Simulation summary

Crystal; Functional; Remark; Result
Pbam Bi2Al4O9(010) grown on P21/c La2Si2O7(011); r2SCAN+rVV10 with HSE06 band edges; -; "E_v(film) - E_v(substrate) 0.0789 eV; E_c(film) - E_c(substrate) -3.01 eV"
R-3m KLaS2(10-14) grown on P42/mnm SnO2(101); r2SCAN+rVV10 with HSE06 band edges; -; "E_v(film) - E_v(substrate) 1.55 eV; E_c(film) - E_c(substrate) 2.14 eV"
P63/mmc Co(10-10) on Fm-3m Co2MnGa(100); r2SCAN+rVV10; -; "work of separation 4.53 J/m2; shortest film–substrate distance 2.17 Å; contact potential across the interface 0.447 eV"
Pnma GeSe(001) covered by Fm-3m CoSi2(110); r2SCAN+rVV10 with HSE06 band edges; this method failed a lab check: a barrier's change between two metals on one substrate; "n-SBH 0.760 eV; p-SBH 0.572 eV"
Im-3m Mo(100) on I4/mmm WSi2(001), fit 2; r2SCAN+rVV10; -; "work of separation 5.74 J/m2; shortest film–substrate distance 2.67 Å; contact potential across the interface -0.690 eV"
P63/mmc AuSn(10-11)/P63/mmc Er(0001) stack; r2SCAN+rVV10; -; "work of separation 3.07 J/m2; shortest film–substrate distance 2.80 Å; contact potential across the interface 1.24 eV"
Pa-3 CoS2(100)/Ibam SiS2(010) stack; r2SCAN+rVV10; this method failed a lab check: work of separation; work of separation 0.431 J/m2
P63/mmc BN(0001) grown on F-43m CdSe(110); r2SCAN+rVV10 with HSE06 band edges; -; "E_v(film) - E_v(substrate) -0.514 eV; E_c(film) - E_c(substrate) 3.61 eV"